Task: estimate the HSE06 result for ScAuS<sub>2</sub> in P3m1.
Answer: formation energy -1.2 eV/atom

Q: What does r²SCAN give for LaZrPd<sub>2</sub>Sb<sub>2</sub> in P-3m1?
A: The formation energy is -1.0 eV/atom.

Task: estimate the LDA result for In<sub>3</sub>Ga<sub>2</sub>AlAs<sub>6</sub> in P-4m2.
Answer: formation energy -0.3 eV/atom

Q: What does SevenNet-l3i5 (machine-learned potential) give for SrAuAs in P-6m2?
A: The formation energy is -0.9 eV/atom.

Q: What does rVV10 give for ordered In<sub>0.4</sub>Ga<sub>0.2</sub>Al<sub>0.4</sub>As in R3m (remark: doubtful: it includes the strain energy of another functional's geometry)?
A: The formation energy is -0.3 eV/atom.

In experiments on V2O4 (α, P21/c), the formation enthalpy is -341.1 kcal/mol (298 K).
Q: What does rVV10 give for vanadium dioxide in P6<sub>3</sub>mc?
A: The formation energy is -2.3 eV/atom.

Q: What does PET-OMat-S+D3(BJ) (machine-learned potential) give for ordered In<sub>0.75</sub>Ga<sub>0.25</sub>Te<sub>0.5</sub>Se<sub>0.5</sub> in Cm?
A: The formation energy is -0.4 eV/atom.

Q: What does rVV10 give for ordered TiPtCuIn<sub>0.5</sub>Al<sub>0.5</sub> in P-4m2?
A: The formation energy is -0.6 eV/atom.